First-principles data

formula  space group  functional  density [g/cm³]  energy above competing phases [meV/atom]  cohesive energy [eV/atom]
Mg2In2SeS4  P-3m1  r2SCAN+rVV10  3.91  55  3.78